Calculated properties

| Crystal | Space group | Functional | Result |
|---|---|---|---|
| tetragonal Tl2UF8 | I4/mmm, No. 139 | r2SCAN | energy above hull 50 meV/atom; cohesive energy 4.48 eV/atom; density 5.64 g/cm³; formation energy with spin-orbit coupling -2.954 eV/atom |
| rhombohedral Y8P3Te4Se | R-3m, No. 166 | r²SCAN+rVV10 | plasma frequency 3.13 eV; rms Fermi velocity 5.22 ×10⁵ m/s; resistivity times mean free path 28.3 ×10⁻¹⁶ Ω m²; lowest plasma frequency 2.11 eV; highest plasma frequency 3.53 eV; resistivity times mean free path along best axis 22.7 ×10⁻¹⁶ Ω m² |